Q: What does r2SCAN give for the (103) surface plane of tetragonal Fe₂LaP₂ [I4/mmm, no. 139] (terminated by Fe over P)?
A: The surface energy is 1.01 J/m².